Computed values

r²SCAN run on Cr2GeMnN (space group I4/mcm, No. 140) finished: relative change in magnetic moment per unit volumetric strain, (dM/M)/(dV/V) = 2.03
r²SCAN run on Co2GeZn2 (space group P-3m1, No. 164) finished: relative change in magnetic moment per unit volumetric strain, (dM/M)/(dV/V) = 4.53, bulk modulus B = 111 GPa
r²SCAN run on AuTh (space group Cmcm, No. 63) finished: relative change in magnetic moment per unit volumetric strain, (dM/M)/(dV/V) = 2.09, bulk modulus B = 94.6 GPa
r²SCAN run on CoFeTa (space group Imma, No. 74) finished: relative change in magnetic moment per unit volumetric strain, (dM/M)/(dV/V) = 1.30
r²SCAN run on Ba12AgAu6 (space group Im-3) finished: relative change in magnetic moment per unit volumetric strain, (dM/M)/(dV/V) = 0.89
r²SCAN run on CoMn2S4 (space group C2/m) finished: relative change in magnetic moment per unit volumetric strain, (dM/M)/(dV/V) = 0.92, bulk modulus B = 54.4 GPa
r²SCAN run on VFeSb (space group P-3m1) finished: relative change in magnetic moment per unit volumetric strain, (dM/M)/(dV/V) = 1.05, bulk modulus B = 89.1 GPa